* Mo$_5$W$_4$Al [P4/mmm, #123]: r²SCAN+D3(BJ)-ATM density of states within about 0.2 eV of the Fermi level 0.677 states/eV per atom
* Ba$_2$CaS$_3$ [P$\bar{3}$m1, #164], fixed Ba$_2$SrS$_3$ cell: GGA-PBEsol bulk modulus 40 GPa
* CaBi2SiO6 [R3]: HSE06 hybrid DFT calculated band gap 4.01 eV
* Sr$_3$PbCu$_2$O$_6$ [P1, #1], atomic ordering with C2 symmetry: GGA-PBEsol (remark: doubtful) largest spin moment on one atom 0.000 μB